Simulation summary

Within WC, Sr2Au3AlGe4 (space group P-4m2) (-0.8% uniaxial strain along [001]) is found to have a calculated bandgap energy of 0.00 eV.
Within WC, Co6PtPd (space group Fm-3m) is found to have a calculated bandgap energy of 0.00 eV.
Fr3HCl2 (space group P-3m1) was studied in HSE06, where its calculated bandgap energy equals 3.58 eV.
B2 CuTi (space group Pm$\bar{3}$m, no. 221) was studied in r2SCAN, where its calculated bandgap energy equals 0.00 eV.